Calculated properties

Within r2SCAN+rVV10, ordered MgI0.5Cl1.5 in No. 164 is found to have a size of the Cl NMR quadrupolar coupling CQ of 6.39 MHz and a highest zero-field quadrupole resonance frequency of the Cl nuclei of 3.44 MHz.